DFT results

trigonal Zr3SSe5 (space group P31m); rev-vdW-DF2; calculated band gap 0.3 eV
Cu2GeSeS2 (space group Cc); HSE12s; calculated band gap 1.3 eV